- 5-atom Ta nucleus on a Cu(111) substrate, lowest flat-lying form: r2SCAN+rVV10 minimum intra-cluster Ta-Ta bond length 2.51 Å, minimum distance to surface Cu atoms 2.54 Å, Q_Bader of the cluster 1.70 e, total Hirshfeld spin moment of the cluster 1.9 Bohr magnetons, adhesion energy relative to the free cluster frozen in its supported geometry (positive = bound) 13.04 eV